Task: estimate the SCAN result for Zr2CaPbO6 in P4/mmm (remark: doubtful).
Answer: hole mass (harmonic mean over directions) 1.814 m_e